Calculated properties

Cs6OI4 [R-3c, No. 167]; DFT (LDA); calculated E_g 1.98 eV
LaLuAl2O6 [I-42m, No. 121]; DFT-PBEsol; calculated E_g 3.77 eV
Pb3ZrTi2O9 [P4mm, No. 99], (100)-plane biaxial strain: +2.4%, cell clamped out of plane; DFT (LDA); calculated E_g 1.81 eV
SnSi5 [P-6m2, No. 187]; AM05; calculated E_g 0.00 eV